DFT results

With r2SCAN+rVV10, we obtain for Ag2 S1 in Cmcm (remark: with most of the surface rearranged) an elongation of the Wulff shape of 1.14, an ECS flatness of 1.04, a fractional area of the dominant set of symmetry-equivalent faces on the Wulff polyhedron of 37 %, an area-averaged γ of the equilibrium crystal shape (ECS) of 0.54 J m-2, a formation energy at a particle size of 5 nm of -0.025 eV/atom and a Wadell sphericity of the Wulff polyhedron of 0.91.
Calculations on Cu2 Hf1 P2 in P-3m1 with DFT (r2SCAN) yield an elongation of the Wulff shape of 1, an ECS flatness of 1.17, a fractional area of the dominant set of symmetry-equivalent faces on the Wulff polyhedron of 80 %, an area-averaged γ of the equilibrium crystal shape (ECS) of 0.735 J m-2, a formation energy at a particle size of 5 nm of -0.613 eV/atom and a Wadell sphericity of the Wulff polyhedron of 0.84.
With r2SCANh, we obtain for Mg4VO5 in I4/m a theoretical energy gap of 3.15 eV.
With HSE06 with spin-orbit coupling where it matters, averaged at 300 K, over all directions, we obtain for Cd1 Ge1 In2 N4 in I-42m a ⟨m_h*⟩ (HSE06) of 0.82 mₑ.
Calculations on Ag3 Na2 P2 Rb1 in R-3m with hybrid DFT (HSE06) yield a theoretical smallest direct band-gap energy E_g,dir of 1.15 eV.
With DFT (r2SCAN), we obtain for Br6 Rb3 Sn1 in R-3 an E_f of -1.53 eV/atom.
With DFT (r2SCAN), we obtain for Co2N in P4/mmm a largest atomic magnetic moment of 1.56 μB, a saturation magnetization of 1.23 T, an absolute spin polarisation at the Fermi level of 49 % and an energetic preference for ferromagnetism over the lowest-lying alternative ordering of 36 meV per magnetic atom.
With r2SCAN+rVV10, we obtain for Na15Ba12AgAs16 in Cm a crystallographic density D_x of 4.56 g/cm³, a decomposition energy ΔE_d (compound minus competing phases) of 5 meV/atom and a cohesive energy of 3.15 eV/atom.
With DFT (r2SCAN), we obtain for TiRe in Pm-3m an E_f of -0.43 eV/atom.
With r2SCAN+rVV10, we obtain for double perovskite Ba2CaTeO6 a rigidity modulus of 75 GPa and a tensile modulus of 187 GPa.
Calculations on 1T-ZrSe2 in P-3m1 with DD-RSH-CAM with spin-orbit coupling yield a theoretical energy by which the lowest direct gap exceeds the band gap with the DD-RSH-CAM functional of 0.85 eV.
With DFT (r2SCAN), we obtain for β-Mn-type Mo3Al2C a crystallographic density D_x of 7.31 g/cm³, a decomposition energy ΔE_d (compound minus competing phases) of 60 meV/atom, a cohesive energy of 5.48 eV/atom and a density of states at the Fermi energy of 0.61 per eV per atom.
With DFT (r2SCAN), we obtain for a Nb1 Sn1(100) slab in P2_13 (remark: on (100), next to Nb) a r2SCAN H2O* dissociation barrier of 0.69 eV, an activation barrier E_a for dissociative adsorption of H2O(g) calculated with the r2SCAN functional of 0.01 eV, a r2SCAN dissociative adsorption energy of H2O (adjacent fragments) of -1.55 eV and a r2SCAN TS energy for H2O dissociation relative to the gas-phase molecule and clean surface of 0.013 eV.
Calculations on Hf2TiN2 in R-3m with DFT (r2SCAN) yield an E_f of -1.57 eV/atom.
With DFT (r2SCAN), we obtain for Mg2 Zn7 in R-3m an E_f of -0.08 eV/atom.
With r2SCAN+rVV10, we obtain for Cr1 Ga1 O6 Te1 in P4_2nm an average volume per atom of 10.3 Å³/atom.
With DFT (r2SCAN), we obtain for Li2 O4 U1 in Pnma an E_f(V_O) at the surface of 3.76 eV.
With DFT (r2SCAN), we obtain for ordered Cd0.2Zn0.8Te in P3m1 a magnetization M of 0.00 μ_B/atom.
Calculations on N3 Pr2 Si1 in Cmce with DFT (r2SCAN) yield an average volume per atom of 14.6 Å³/atom.
With the study of doping limits (r2SCAN, against HSE06's band edges), we obtain for Al1 C1 O1 Sc1 in P6_3mc an n-type doping limit below the conduction band minimum of -0.59 eV, an E_F − E_V at the p-type doping limit of 0.36 eV and a lower of the n-type and p-type doping limits of -0.59 eV.
Calculations on Hf1 O4 Sn1 in Cmmm (carriers: electrons) with hybrid DFT (HSE06) yield a minimum vertical separation between the two lowest conduction bands near the CBM (HSE06, up to 5 eV) of 2.09 eV.
With DFT (r2SCAN), we obtain for a neutral nitrogen vacancy (V_N) in La2 N3 W1 in C2/m a total magnetic moment difference (cell with one vacancy minus perfect cell) of 0.82 μB.
With hybrid DFT (HSE06), we obtain for pyrochlore Bi2Sn2O7 an n-type Fermi surface complexity factor N_v*K* from HSE06 of 0.9, a m_e* (HSE06, lightest direction) of 0.48 mₑ, a HSE06 conduction-band effective mass in the heavy-mass direction of 0.48 mₑ, a min[E_CB2(k) − E_CB1(k)] for k near the CBM (HSE06) of 0.32 eV, an assured electron Fermi-surface complexity factor N_v*K* at the HSE06 level of 0.9 and an assured HSE06 electron DOS effective mass of 0.46 mₑ.
Calculations on C2 Ta2 Zr1 in R-3m with DFT (r2SCAN) yield a crystallographic density D_x of 11.73 g/cm³, a cohesive energy of 8.20 eV/atom and a density of states at the Fermi energy of 0.187 per eV per atom.